DFT results

| Formula | Case | Theory | Remark | Ti 2p3/2 core-level binding energy relative to E_F (calibrated against one experimental peak) [eV] |
|---|---|---|---|---|
| bare TiN(100) | surface Ti atom (bonded to 5 N, and to N of the adsorbate; 0.2 Å above the adsorbate-free surface's top heavy atom) beside intact adsorbed NH2, coverage 0.86 per nm² | PBEsol ΔSCF on r²SCAN+rVV10 geometries | its lab check passed, but had no case like this; its calibration, in a metal, may not carry over | 455.28 |